Q: What does PBEsol on HSE06 geometries give for the $\mathrm{Zn_{Al}}$-$\mathrm{H_{i}}$ associate in wurtzite AlN (P6$_3$mc, No. 186) (charge +1, spin 1/2, about Cs symmetry, nucleus: Al with 4 N at 1.87 to 1.90 Å, 1.9 Å from the atom with the most spin, mean of 2 alike) (remark: the isotropic part lacks core polarization)?
A: The ²⁷Al isotropic hyperfine coupling constant is -13.3 MHz and the axial part b of the aluminum-27 hyperfine interaction (A∥ = A$_{iso}$ + 2b) is 0.44 MHz.

Q: What does RPBE give for N diffusion along the symmetrical [1$\bar{1}$0] tilt boundary (Σ = 3, (111) boundary plane) in face-centred cubic Cu (remark: the same calculation in r2SCAN missed its lab check)?
A: The E$_a$ along [1$\bar{1}$0], with any defect formation energy included is 0.95 eV, the E$_a$ along [11$\bar{2}$], with any defect formation energy included is 0.95 eV, the activation energy in the easiest direction minus the bulk value is 0.09 eV and the Q$_{gb}$,min − Q$_{bulk}$ + E$_{seg}$ is 0.02 eV.

Task: estimate the harmonic transition-state theory on RPBE//rev-vdW-DF2 result for the reaction Rh(EtCp)(cod)* → Rh(cyclo[C(CHCH3)CHCHCHCH])(cod)* + H* on Rh(211) precovered with 1.1 (EtCp) per nm² (1.78 nm² cell, cod: 1,5-cyclooctadiene) (remark: an adsorbate's ring lies on the surface, and has nearly left its metal; may be too fast, as any rise to the separated fragments isn't counted; the reactant is unbound in this method, so this means little).
Answer: log10(k$_1$/s⁻¹), forward step, T = 200 °C -7.6, log10(k$_1$/s⁻¹), forward step, T = 300 °C -4.2 and log10(k$_1$/s⁻¹), forward step, T = 400 °C -1.8

Task: estimate the HSE06 ΔSCF on r2SCAN+rVV10 geometries result for an F atom (bonded to Si of the surface; F-surface Si 1.64 Å) of reacted F2 (split into 2 × F (on Si)) on Si(111), with one Cl on each top Si atom (coverage 0.87 per nm²) (remark: other products may be lower).
Answer: BE(F 1s) relative to E$_{vac}$ of the surface prior to adsorption (single-line experimental calibration) 691.54 eV

Q: What does r2SCAN with a full core hole give for an O atom (neighbours Ga at 1.84 Å (which has 4 O), In at 2.12 Å (5 O), In at 2.21 Å (6 O); 2.47 Å from the defect) at an O vacancy (charge 0; the missing O was bonded to 2 In and 2 Ga; nearest metals Ga at 1.7 Å, Ga at 1.8 Å, In at 2.0 Å, In at 2.4 Å and In at 3.5 Å) in a-In–Ga–Zn–O with cation ratio In:Ga:Zn = 3:2:1 (convolved with a 1 eV broadening function, energies calibrated on the observed peak of ZnO) (remark: not checked against measurements; a learned potential made the glass; includes a lasting rearrangement of the glass)?
A: The cross section at the 1st of 2 maxima in the O K-edge NEXAFS spectrum is 1.15 Mb and the O K-edge absorption cross section at the 2nd of 2 peaks is 0.78 Mb.

Q: What does r2SCAN+rVV10//rev-vdW-DF2 give for the dissociation of adsorbed Si$_2$H$_6$ into adsorbed SiH$_3$SiH$_2$ and H on F-precovered Ru(0001) (11.8 F atoms per nm²) (periodic surface cell of 1.02 square nanometres) (remark: the same calculation in rev-vdW-DF2 missed its lab check on clean surfaces' barriers; it may split as it lands; the barrier may be too high, as the path starts above the reactants' lowest state; an earlier saddle may be higher)?
A: The reaction barrier measured from the adsorbed reactant is 0.33 eV.

Q: What does ωB97X-D3(BJ) give for the gas-phase abstraction Nb(CH3)3Cl2 + CH3 → Nb(CH2)(CH3)2Cl2 + CH4?
A: The distance between the newly bonded C and H atoms in the second product is 1.10 angstrom, the Mayer bond order of the new C-H bond in the second product is 1.00 and the net charge on C in the second product from Hirshfeld population analysis is -0.17 e.

Q: What does r2SCAN+rVV10 give for WZ Al$_{0.67}$Sc$_{0.33}$N(0001) between (0001)-oriented ruthenium plates with no voltage across them (8 cation planes thick, ordered alloy with zigzag chains of the rarer cation, hcp Ru strained to fit the film, abrupt single-domain model, with 1 N added for each outermost cation at its top interface, polarized away from the top interface, planes counted from the interface that the polarization points away from) (remark: not checked against measurements)?
A: The N(E$_F$) in cation plane 7 is 0.014 per eV per cation and the N(E$_F$) in cation plane 8 is 0.051 per eV per cation.

Task: estimate the PBEsol result for Zn and Ge co-doped wurtzite GaN (25% and 25% of cation sites, respectively) (stress-free, Ga$_{24}$Zn$_{12}$Ge$_{12}$N$_{48}$ SQS supercell, one configuration) (remark: the same calculation in r2SCAN+rVV10 missed its lab check).
Answer: in-plane optical dielectric constant (perpendicular to c) 6.49 and optical dielectric constant along the c-axis 6.73

Task: estimate the G0W0@ωB97X-D3(BJ)//ωB97X-D3(BJ) result for gaseous Te(CF3)Cl (name: chloro(trifluoromethyl)tellurium) (remark: not checked against measurements).
Answer: binding energy of occupied level 8 counted down from the HOMO, degenerate levels counted once 17.1 eV, binding energy of occupied level 9 counted down from the HOMO, degenerate levels counted once 18.5 eV, binding energy of occupied level 10 counted down from the HOMO, degenerate levels counted once 20.5 eV, binding energy of occupied level 11 counted down from the HOMO, degenerate levels counted once 21.3 eV, binding energy of occupied level 12 counted down from the HOMO, degenerate levels counted once 23.7 eV and binding energy of occupied level 13 counted down from the HOMO, degenerate levels counted once 25.8 eV

Q: What does optB86b-vdW on r2SCAN geometries give for vacancy-mediated migration of vanadium in Al$_3$Ru$_2$ (I4/mmm, No. 139) (substituting for Al, as a complex with a vacant Al site) (remark: not checked against measurements)?
A: The impurity–vacancy binding energy (positive if attractive) is 0.24 eV.

Q: What does HSE06 on r2SCAN geometries give for a Ga atom (bonded to 5 O; 3.85 Å from the defect) at interstitial H (charge +1; as a hydroxyl; nearest metals In at 2.5 Å, In at 2.6 Å, In at 2.6 Å, In at 2.7 Å and Ga at 2.8 Å) in a-In–Ga–Zn–O with cation ratio In:Ga:Zn = 4:1:1 (remark: such values missed their lab check; a learned potential made the glass; the sign means little, as η is near 1)?
A: The ⁷¹Ga quadrupolar coupling constant C_Q is -12.1 MHz.

Task: estimate the HSE06 result for the $\mathrm{P_{i}}$ defect in zinc-blende GaP (F$\bar{4}$3m, No. 216) (M$_{tot}$ = 0 μ_B at q = +1, M$_{tot}$ = 1 μ_B at q = 0, metastable state at q = 0).
Answer: offset ΔQ of the potential energy curve minima for charge states +1 and 0 5.09 amu^½ Å and maximum ionic displacement between the +1 and 0 charge states 0.56 angstrom

Q: What does ωB97M-V//ωB97X-D3(BJ) give for the O-atom transfer IrCl₃(g) + N₂O(g) → IrOCl₃(g) + N₂(g) (remark: this method missed its lab check on activation energies; strong spin-orbit coupling is left out; a far lower saddle may exist)?
A: The transition-state enthalpy relative to the separated reactants at 298 K for the triplet pathway is 49.5 kJ mol⁻¹.

Q: What does rev-vdW-DF2//r2SCAN+rVV10 give for the reaction CH3* + H* → CH4(g) (recombinative desorption) at two bonded surface atoms (Ga-CH3 and As-H) on otherwise clean GaAs(110) under +1.5% in-plane strain (1.39 nm² simulation cell) (remark: not checked against measurements)?
A: The reaction energy with products at infinite separation is -0.26 eV, the ΔE$_r$ to the adsorbed product state, prior to desorption is -0.41 eV and the product desorption energy is 0.15 eV.

Task: estimate the HSE06 result for the $\mathrm{C_{Si}}$-$\mathrm{Ti_{Si}}$ associate in β-Si$_3$N$_4$ (M$_{tot}$ = 0 μ_B at q = 0, M$_{tot}$ = 1 μ_B at q = -1, metastable state at q = -1) (remark: such values missed their lab check).
Answer: PL FWHM (0 K, electron capture, initial charge 0) 0.57 eV and full width at half maximum of the emission band at 0 K for hole capture at charge -1 0.58 eV

Q: What does PBEsol give for Ru migration in bulk Ir (remark: the same calculation in r2SCAN missed its lab check; not relaxed in its magnetic state)?
A: The ΔE(Ru_Ir–V_Ir) vs. the lowest-energy Ru configuration there is 1.90 eV.

Q: What does r²SCAN give for a Ga atom (neighbours O at 1.84, 1.85 and 1.86 Å; H at 1.62 Å; nearest metal Zn at 2.95 Å; 1.62 Å from the defect) at an O vacancy holding one H (charge +1; as H on metal; the missing O was bonded to 1 In, 1 Ga and 1 Zn; nearest metals Ga at 1.9 Å, Zn at 2.2 Å, Zn at 2.7 Å, In at 3.0 Å and Ga at 3.7 Å) in amorphous In-Ga-Zn oxide (In:Ga:Zn = 2:1:2) (remark: not checked against measurements; a learned potential made the glass; without the cell's charged background, about 0.2 eV higher per unit of positive charge; with the core hole its sign may differ)?
A: The initial-state Ga 1s core-level binding energy shift relative to the Ga average in the defect-free film is 0.51 eV and the Ga 1s binding energy shift in the initial-state approximation, relative to the same atom without the defect is 0.41 eV.

Task: estimate the HSE06 result for the $\mathrm{Y_{Al}}$-$\mathrm{V_{O}}$ associate in α-Al$_2$O$_3$ (M$_{tot}$ = 0 μ_B at q = +2, M$_{tot}$ = 1 μ_B at q = +1, metastable state at q = +1) (remark: such barriers missed their lab check, and real ones can be far lower).
Answer: electron capture barrier E$_b$ (classical, CCD, initial charge state q = +2) 1.73 eV, Marcus barrier for conduction-band electron capture by the +2 charge state 1.44 eV, classical hole capture barrier at charge +1 from the configuration coordinate diagram 1.02 eV and Marcus hole-capture barrier, q = +1 0.91 eV

Q: What does HSE06 give for O on N's site beside O on N's site in free-standing monolayer h-BN (remark: depends on the cell's size; not checked against measurements)?
A: The binding energy E$_b$ (neutral pair from neutral constituents, isolated defects minus complex) is 2.20 eV.

Q: What does r²SCAN give for oxygen interstitial close to the amorphous ZrO$_2$/amorphous SiO$_2$ interface (depth of 0.8 Å in amorphous ZrO$_2$ from interface 1, 2 O neighbor(s) in charge state +2, 3 Zr neighbor(s) in charge state -2) (remark: one site in one model; the defect moves or rebonds away from this site; not converged with the cell's size; its depth differs with its charge; the same calculation in HSE06 missed its lab check)?
A: The E(+2/0) − E$_V$, with E$_V$ of amorphous ZrO$_2$ is 0.53 eV and the E(0/-2) − E$_V$, with E$_V$ of amorphous ZrO$_2$ is 0.91 eV.

Task: estimate the RPBE//rev-vdW-DF2 result for the reaction Nb(CH3)3Cl2* → Nb(CH2)(CH3)2Cl2* + H* on Si-terminated NbSi2(10-12) precovered with 5.2 I per nm² (1.53 nm² cell) (remark: it binds differently on the clean surface).
Answer: change in apparent activation energy relative to the clean surface, both measured from the gas phase 1.21 eV

Task: estimate the HSE06 on r2SCAN geometries result for an O atom (bonded to 2 Ga and 1 Zn; 2.80 Å from the defect) at an O vacancy holding one H (charge +1; as H on metal; the missing O was bonded to 2 In, 1 Ga and 1 Zn; nearest metals Zn at 2.0 Å, In at 2.2 Å, In at 2.3 Å, Ga at 2.5 Å and In at 3.3 Å) in a-In–Ga–Zn–O with cation ratio In:Ga:Zn = 1:2:1 (remark: such values missed their lab check; a learned potential made the glass).
Answer: electric quadrupole coupling constant C_Q of the O-17 nucleus 6.50 MHz

Q: What does r2SCAN+rVV10 give for rutile TiO$_2$ with 2 Ti replaced by In and 1 by Mo in a supercell of 16 formula units (energetically preferred among sampled configurations, mechanically free, P1 structure) (remark: not checked against measurements; the rutile cell can't hold a distortion that may lower it)?
A: The mean titanium–ligand distance is 1.946 angstrom, the smallest nearest-neighbor distance around Ti is 1.833 angstrom, the effective coordination number (ECoN) of Ti is 5.7, the largest titanium shift from the ideal position is 0.19 angstrom, the mean indium–ligand distance is 2.127 angstrom and the smallest nearest-neighbor distance around In is 2.101 angstrom.